DFT results

According to r2SCAN meta-GGA, the neutral Te_Ag defect in silver mercury tin telluride (Ag₂HgSnTe₄) [No. 121] (32 atoms per supercell) has a mean outward NN displacement Δr around the defect of 0.234 Å and a max. displacement of host atoms of 1.180 Å.

At the PET-OMAD-S (machine-learned potential) level, In2Ga2Al3N7 [Cm] shows a compression modulus of 171 GPa.

At the r2SCAN+D3(BJ) level, a neutral P vacancy in K4AgAuP2 [C2/m] (32-atom cell, from the pure elements) shows a defect formation enthalpy ΔHf of 3.25 eV.

According to HSE12s, the Ga_Au defect in intermetallic HfAuAg [No. 129] (site fraction 1/8) has an electronic density of states near the Fermi level (within about 0.4 eV) of 0.359 states/eV per atom.

At the DFT (PBEsol) level, MgCd₃Se₂Te₂ [No. 8] shows a compression modulus of 45 GPa.

According to PET-MAD-S 1.6 (machine-learned potential), Cs₃F₂Cl [No. 164] has a volume per atom of 31.5 A^3/atom.

According to HSE06 hybrid DFT, the Ga_Al defect (site 1 of 2) in HfZrPd₂Cu₂Al₂ [No. 115] (site fraction 1/8) (remark: doubtful: it includes the strain energy of another functional's geometry) has a substitution energy E_sub of 0.22 eV.

At the DFT-LDA level, the (001) surface of Sc2InN3 [Cmcm] (9.1 Å film) shows an ionization potential (IP) of 4.54 eV.

At the MACE-MPA-0 (machine-learned potential) level, Hg substituting for Ga (site 2 of 2) in Ga2Al3BN6 [R3] (1 in 8) shows a substitution energy E_sub of 3.89 eV.

According to SevenNet-0 (machine-learned potential), a neutral Ag vacancy (site 1 of 5) in Au3Ag12In [P4/mmm] (32-atom cell, from the pure elements) has a defect formation enthalpy ΔHf of 0.57 eV.

According to DFT (PBEsol), Ir substituting for Pt in L10 CoPt [P4/mmm] (6.25% Ir) has a cell parameter a of 2.656 Å, a c-axis length of 3.664 Å, a mean dopant–neighbour distance over the 12 closest atoms of 2.618 Å and a relative change in volume per atom of -0.155 %.

At the DFT-LDA level, a (100) slab of platinum silicide (Pt₄Si) [No. 129] (thickness t = 7.9 Å) (remark: doubtful: it includes the strain energy of another functional's geometry) shows a specific surface energy of 2.09 J/m^2.

At the r2SCAN meta-GGA level, cesium potassium osmium fluoride (CsKOs₂F₁₂) [No. 166] (remark: doubtful) shows a hole conductivity effective mass (directional harmonic mean) of 8.320 m_e.

At the EAM (force field) level, intermetallic FeCo₂Pt₅Ni₂ [No. 10] shows a volume per atom of 12.8 A^3/atom.

According to MACE-MPA-0 (machine-learned potential), the neutral Vac_Bi defect in yttrium bismuth telluride (Y₅Bi₄Te) [No. 87] (30-atom supercell, referenced to the pure elements) has a defect formation enthalpy ΔHf of 2.99 eV.

At the r2SCAN meta-GGA level, the Sc_Sn defect in intermetallic RhSn₂ [No. 140] (site fraction 1/16) shows a substitution energy E_sub of -1.61 eV.